Simulation summary

optB88-vdW gives Ge2Sc2Se2Te3 (Cm) a hole mass (harmonic mean over directions) of 0.242 m_e.